Calculated properties

Within r²SCAN, the (100) surface of CeC (Fm-3m) is found to have an adsorption energy of whole H2 in r2SCAN of -0.09 eV. Within r2SCAN+rVV10, Na₄Lu₃InP₈S₂₄ (R3, no. 146) is found to have a net magnetic moment of 0.00 μB/atom. Nb₃Ca₂Ge₄ (Pnma, no. 62) was studied in r²SCAN, where its net magnetic moment equals 0.00 μB/atom. AgAcO₂ (R3̄m, no. 166) was studied in HSE06 with spin-orbit coupling where it matters, at 300 K, where its density-of-states mass of the electrons in HSE06 equals 0.62 mₑ. The point defect P(S) in Al₂In₂Zn₂AgLi₃S₁₀ (P1, no. 1) was studied in the study of a defect (r2SCAN+rVV10, against HSE06's band edges), where its defect's formation energy in mid-gap, under the growth that favours it equals 2.52 eV. InBeGeN₃ (Cc, no. 9) was studied in r²SCAN, where its formation energy equals -0.48 eV/atom. Within r²SCAN, NbTaSi (P4/mbm, no. 127) is found to have a net magnetic moment of 0.00 μB/atom. NdBN3H3 (P63/m) was studied in r²SCAN, where its volume equals 10.8 Å³/atom. Within r²SCAN, AlCoO₃ (R3c, no. 161) is found to have a density of 5.24 g/cm³, an energy above competing phases of 12 meV/atom and a cohesive energy of 5.67 eV/atom. the IrTi₈Al₁₅O₄₀(11̄0) surface (P1, no. 1) was studied in r²SCAN, where its surface energy equals 1.17 J/m2. AlIrCl6 (R3) was studied in r2SCAN+rVV10, where its density equals 4.08 g/cm³, its energy above competing phases equals -7 meV/atom and its cohesive energy equals 3.70 eV/atom. Within r²SCAN, a neutral N vacancy in Na3BN2 (P21/c) (N-rich) is found to have a formation energy of 3.46 eV.